1. Y4O [Pm-3m]: MACE-MPA-0 (machine-learned potential) bulk modulus 63 GPa
2. Y3Ag3ZrTe8 [R-3m]: PET-OMAD-S (machine-learned potential) lowest optical phonon at the zone centre (negative if imaginary) -40.00 cm⁻¹
3. H2CdO2 [Cm]: r2SCAN+D3(BJ)-ATM energy of formation -1.18 eV/atom; vs measured: H2CdO2 (hexagonal, P-3m1): formation enthalpy = -561 kJ/mol (298 K)
4. SrIrRhS6 [P312]: MACE-MPA-0 (machine-learned potential) shear modulus (Hill average) 12.70 GPa, Young's modulus (Hill average) 35.10 GPa, elastic constant C11 106.2 GPa, elastic constant C12 82.35 GPa, elastic constant C13 43.36 GPa, elastic constant C33 35.19 GPa
5. Au4Zn [I4/mmm]: PET-OMat-S (machine-learned potential) lowest optical phonon at the zone centre (negative if imaginary) 46.73 cm⁻¹
6. NiCuTe [F-43m], under 20 GPa: DFT (LDA) volume 14.0 Å³/atom
7. AgHg2InSe2S2 [Cm]: DFT (LDA) highest zone-centre vibration of the computed cell 289.4 cm⁻¹
8. GeSi2 [P-3m1], +1.5% biaxial strain in the (0001) plane: DFT-HSE06 theoretical band gap 1.03 eV
9. Sr2Au [Pnnm], +1.2% isotropic strain within the (010) plane: DFT-PBEsol theoretical band gap 0.00 eV
10. LuAlBr6 [C2]: HSE06+D3 volume 31.7 Å³/atom
11. LaInF6 [Fm-3m], -1% isotropic strain within the (001) plane: DFT-PBEsol lowest optical phonon at the zone centre (negative if imaginary) -53.14 cm⁻¹, mean electronic relative permittivity 2.081, long-wavelength refractive index (mean over directions) 1.443, birefringence (extraordinary less ordinary index) 0.001
12. ScAlPAs [P-4m2]: PET-OMAD-S (machine-learned potential) elastic constant C11 104.5 GPa, elastic constant C12 38.07 GPa, elastic constant C13 60.07 GPa, elastic constant C33 104.9 GPa, elastic constant C44 -2.41 GPa
13. silver(I) phosphate [I-42m]: MS2 energy of formation -1.06 eV/atom; vs measured: Ag3PO4 (P-43n): formation enthalpy = -988.31 kJ/mol, or -1.2804 eV/atom
14. In2GeSb2Te7 [P-3m1]: r2SCAN+rVV10 (remark: without LO-TO splitting) top optical phonon 176 cm-1
15. Nb2V3Fe [R-3m], -1.5% isotropic strain within the (0001) plane: DFT-r2SCAN lowest optical phonon at the zone centre (negative if imaginary) 154.6 cm⁻¹
16. ordered Zn2BiI0.5Br0.5 [I-4]: DFT-PBEsol (remark: without LO-TO splitting) top optical phonon 204 cm-1
17. titanium(III) nitride, -1.2% isotropic strain within the (111) plane: HISS theoretical band gap 0.00 eV; vs measured: unstrained TiN (rock-salt (B1), Fm-3m): band gap = 0 eV (a metal, no gap)
18. NbTi2MoB4 [Amm2]: DFT-PBEsol phonon-limited resistivity at 300 K 15.3 μΩ cm
19. CaPdF6 [Fm-3m]: DFT-HSE06 bulk modulus 58 GPa
20. BaRh2AsP [I4mm]: SOGGA volume 19.6 Å³/atom
21. CrB-type YGe, uniaxial [100] strain of -3.6%: optB88-vdW (remark: doubtful) energy relative to the unstrained cell 9.207 meV/atom
22. barium metatantalate [P4/mmm]: DFT (LDA) volume 13.7 Å³/atom
23. K2Li2SnTe4 [Fmm2], +1.2% biaxial strain in the (001) plane: r2SCAN+D3(BJ)-ATM mean electronic relative permittivity 5.633, long-wavelength refractive index (mean over directions) 2.373
24. Hf2Rh6C [Fm-3m]: MACE-MPA-0 (machine-learned potential) energy of formation -0.74 eV/atom
25. Ba2ScTaO6 [P4/mmm]: WC volume 13.8 Å³/atom
26. PbBi2SnO6 [R3]: DFT-HSE06 energy of formation -1.16 eV/atom
27. SrHfPdAs2 [I-4m2]: PET-OMat-S (machine-learned potential) bulk modulus 60 GPa
28. LiAg2Al3Te6 [P31m]: PET-OMAD-S (machine-learned potential) energy of formation -0.33 eV/atom
29. ordered CdS0.2Te0.2Se0.6 [P1]: DFT-r2SCAN hole mass (harmonic mean over directions) 0.272 m_e, highest zone-centre vibration of the computed cell 260.4 cm⁻¹, energy of mixing from Cd5STe4 and Cd5SSe4 in the I-4 structure 4.742 meV/atom
30. ordered Mg0.5Zn0.5InF3 [Fm-3m]: PET-MAD-S 1.6 (machine-learned potential) bulk modulus 80 GPa
31. In2BP3 [I-4m2]: DFT-r2SCAN volume 20.4 Å³/atom
32. PdAuIn2 [Fm-3m]: DFT-r2SCAN lowest optical phonon at the zone centre (negative if imaginary) 69.98 cm⁻¹